Calculated properties

zinc-blende InAs [F-43m], B on In's site by r²SCAN+rVV10 → Bader charge of the B atom (defect charge 0) 0.24 e
zinc-blende ZnSe [F-43m], B on Se's site by r2SCAN meta-GGA (remark: this charge state isn't settled) → Bader charge of the B atom (defect charge -1) -0.64 e